{"compound": "Ag1 Bi1 Sn1", "space_group": "F4̄3m", "system": "neutral tin self-interstitial (Snᵢ), periodic cell with 24 atoms", "method": "MGGAC", "electronic DOS in a window of about ±0.4 eV centered on the Fermi energy [states/eV per atom]": 0.373}
{"compound": "La6GeTe5", "space_group": "C2/m", "system": "Br substituting for Te (site 3 of 3), 1 in 15", "method": "vdW-DF", "electronic DOS in a window of about ±0.4 eV centered on the Fermi energy [states/eV per atom]": 0.637}